Computed values

r²SCAN with semicore states run on a-InGaZnO4 (cooling rate 270 K/ps), O atom (bonded to 1 In and 2 Ga at 1.83 to 2.30 Å), defect-free, melt-quenched sample 2 (remark: such values missed their lab check; a learned potential made the glass) finished: nuclear quadrupole coupling constant C_Q of ¹⁷O = 5.90 MHz